Task: estimate the r2SCAN-D4//ωB97X-D3(BJ) result for dissociative electron attachment to gas-phase SeH(SiH3) yielding H⁻ and Se(SiH3) (remark: not checked against measurements).
Answer: thermodynamic energy threshold E_thr at 0 K 2.53 eV

Q: What does B2GP-PLYP-D3(BJ)//ωB97X-D3(BJ) give for the polar dissociation of an isolated TiCl3(NH2) molecule to TiCl3⁺ and NH2⁻ by electron impact (remark: not checked against measurements)?
A: The thermodynamic energy threshold E_thr at 0 K is 11.62 eV.

Q: What does CCSD(T)//ωB97X-D3(BJ) give for the appearance of Cl⁺ from gaseous MgCl(SH) under electron impact (co-products: Mg(SH) + 2 e⁻) (remark: not checked against measurements)?
A: The thermodynamic energy threshold E_thr at 0 K is 17.68 eV.

Q: What does B2GP-PLYP-D3(BJ)//ωB97X-D3(BJ) give for the gas-phase dissociative ionization e⁻ + La(iPrCp)2 → La(iPrCp) + iPrCp⁺ (rearranged) + 2 e⁻ (remark: not checked against measurements; a ground state's spin is unsure)?
A: The thermodynamic energy threshold E_thr at 0 K is 11.47 eV.